Computed values

| Compound | Space group | Case | Method | Remark | Adsorption energy of atomic nitrogen at the GGA-RPBE level [eV] |
|---|---|---|---|---|---|
| C2SiZr4 | Cmcm | (130) facet | RPBE | - | -1.86 |
| C54 titanium disilicide | - | - | RPBE | −1.20 eV on another face | -0.73 |
| Co7Pt | P-6m2 | (0001) surface | RPBE | - | -0.20 |
| CN3Ti4 | R-3m | (01-18) facet | RPBE | - | 0.19 |
| Sc7SbS5 | Cmcm | (130) surface | RPBE | - | -2.46 |
| KHg2-type Al2Sr | - | (011) facet | RPBE | - | -0.91 |
| NTiV2 | P4/nmm | (001) facet | RPBE | - | 1.30 |
| EuInY | P6_3/mmc | (10-12) facet | RPBE | - | -2.29 |
| GdFeB4 | Pbam | (211) surface | RPBE | - | -1.54 |
| D022 titanium trialuminide | I4/mmm | (112) facet | RPBE | - | -1.12 |
| CNb3Si | Cmcm | (130) facet | RPBE | - | -1.48 |
| Cu4EuP3 | P4/mmm | (102) facet | RPBE | - | 0.53 |